Formula & Space group & Theory & Remark & ω$_{max}$(Γ) [cm-1] \\
\hline
Pb$_3$Hg$_3$Se$_2$Te$_4$ & P3m1, No. 156 & DFT (PBEsol) & without LO-TO splitting & 155 \\